r2SCAN with HSE06 band edges run on diamond-cubic Ge (Fd-3m), Nb on Ge's site (remark: a charge may not be stable; a further charge may be stable; this method missed its lab check) finished: lowest stable net charge = -2 e